First-principles data

crystal; space group; system; theory; calculated Eg [eV]
(11-20)-oriented Mo2CSi surface; P-6m2, hexagonal; slab thickness = 8.9 Å; r²SCAN; 0.0
SrSiAs2; -; slab model of the (110) surface, thickness ≈ 10 Å, indices referred to the ordered cell, Bi substituted for the outermost As; HLE16; 1.1
ScCo2ZnGe2 (scandium cobalt zinc germanide); P-3m1, trigonal; (11-20) surface plane, slab thickness = 4.0 Å; GGA-PBEsol; 0.0
intermetallic MgHfCuZn; F-43m, cubic; -; HISS; 0.0